Calculated properties

Calculations on an O atom (bonded to 3 In and 1 Ga at 1.83 to 2.61 Å) in reduced-density amorphous InGaZnO4 (ρ = 5.24 g cm⁻³) (quenched structure 8, no defects) with r2SCAN meta-GGA (remark: such values missed their lab check; a learned potential made the glass) yield a C_Q(¹⁷O) of -2.66 MHz and a ηQ of 0.58.